Computed values

Formula & Space group & Method & Result \\
\hline
VAgRb$_{2}$Se$_{4}$ & #70 & r2SCAN+rVV10 & C$_{44}$ 3.9 GPa; C$_{55}$ 5.4 GPa; C$_{66}$ 13.1 GPa \\
Al$_{5}$Nb & #182 & r²SCAN & C$_{11}$ 165 GPa; C$_{12}$ 94.8 GPa; C$_{13}$ 82.3 GPa; C$_{33}$ 218 GPa; C$_{44}$ 75.7 GPa \\
VZrO$_{4}$ & #14 & r2SCAN+U & C$_{44}$ 144 GPa; C$_{55}$ 93.0 GPa; C$_{66}$ 183 GPa; C$_{15}$ 40.1 GPa; C$_{25}$ -6.2 GPa; C$_{35}$ 15.9 GPa \\
TiCu$_{3}$O$_{4}$ & #10 & r2SCAN+U & C$_{11}$ 144 GPa; C$_{12}$ 67.2 GPa; C$_{13}$ 120 GPa; C$_{22}$ 273 GPa; C$_{23}$ 125 GPa; C$_{33}$ 447 GPa \\
K$_{2}$C$_{3}$O$_{3}$N$_{3}$H & #63 & r²SCAN & C$_{11}$ 83.8 GPa; C$_{12}$ 24.7 GPa; C$_{13}$ 13.9 GPa; C$_{22}$ 137 GPa; C$_{23}$ 7.5 GPa; C$_{33}$ 39.3 GPa \\
LuCd3 & Cmcm & r²SCAN & C$_{44}$ 32.9 GPa; C$_{55}$ 47.9 GPa; C$_{66}$ 27.3 GPa \\
IrY$_{5}$ & #12 & r²SCAN & C$_{44}$ 29.9 GPa; C$_{55}$ 26.2 GPa; C$_{66}$ 32.5 GPa; C$_{15}$ -2.3 GPa; C$_{25}$ -5.3 GPa; C$_{35}$ 7.0 GPa \\
Cu$_{2}$TlO$_{2}$ & #74 & r²SCAN & C$_{44}$ 19.0 GPa; C$_{55}$ 6.9 GPa; C$_{66}$ 2.1 GPa \\
C$_{6}$H$_{12}$N$_{4}$OS & #2 & r2SCAN+rVV10 & C$_{44}$ 8.0 GPa; C$_{55}$ 15.2 GPa; C$_{66}$ 11.5 GPa; C$_{14}$ 6.2 GPa; C$_{15}$ -8.4 GPa; C$_{16}$ -8.0 GPa \\
La3Rh9B2As & P-3m1 & r²SCAN & C$_{11}$ 198 GPa; C$_{12}$ 140 GPa; C$_{13}$ 151 GPa; C$_{33}$ 183 GPa; C$_{44}$ 66.1 GPa; C$_{14}$ -41.1 GPa \\
AgMg(SO4)2 & P21/c & r²SCAN & C$_{11}$ 97.1 GPa; C$_{12}$ 51.2 GPa; C$_{13}$ 34.4 GPa; C$_{22}$ 131 GPa; C$_{23}$ 53.3 GPa; C$_{33}$ 91.5 GPa \\
RhWTaTi & #99 & r²SCAN & C$_{11}$ 323 GPa; C$_{12}$ 217 GPa; C$_{13}$ 147 GPa; C$_{33}$ 373 GPa; C$_{44}$ 61.0 GPa; C$_{66}$ 57.7 GPa \\
MgGeWO$_{6}$ & #163 & r²SCAN & C$_{11}$ 318 GPa; C$_{12}$ 144 GPa; C$_{13}$ 64.4 GPa; C$_{33}$ 174 GPa; C$_{44}$ 55.5 GPa; C$_{15}$ -1.0 GPa \\
SnSc$_{6}$Ge$_{2}$Te$_{3}$ & #12 & r²SCAN & C$_{44}$ 61.4 GPa; C$_{55}$ 37.2 GPa; C$_{66}$ 32.6 GPa; C$_{15}$ 12.5 GPa; C$_{25}$ -5.5 GPa; C$_{35}$ -6.0 GPa \\
Ti$_{4}$CaO$_{9}$ & #85 & r²SCAN & C$_{16}$ -25.6 GPa \\
GaNi$_{9}$Ge$_{2}$ & #123 & r²SCAN & C$_{11}$ 311 GPa; C$_{12}$ 160 GPa; C$_{13}$ 162 GPa; C$_{33}$ 310 GPa; C$_{44}$ 121 GPa; C$_{66}$ 122 GPa \\